compound & space group & case & theory & remark & result \\
\hline
Al2CS & R-3m & neutral C vacancy, 28-atom cell, from the pure elements & MACE-MPA-0 (machine-learned potential) & - & ΔEf 1.19 eV \\
beta-BaZn2As2 & I4/mmm & (101) surface, 7.8 Å film & PET-MAD-S 1.6 (machine-learned potential) & - & surface energy 0.62 J/m2 \\
monoclinic NbTi₃Hf₂N₆ & C2/m & carbon atom occupying a nitrogen lattice site (CN) (next to 3 Hf and 3 Ti), 8.33% C doping & DFT-r2SCAN & doubtful: the cells may differ in a second way, such as a distortion that only some of them made, so their differences needn't come from the stated change & density of states within about 0.4 eV of the Fermi energy 0.373 states/eV per atom \\
ScGaAl2N4 & Cm & neutral Sc interstitial, 32-atom cell & DFT-PBEsol & - & maximum host-atom displacement Δr_max 2.565 Å \\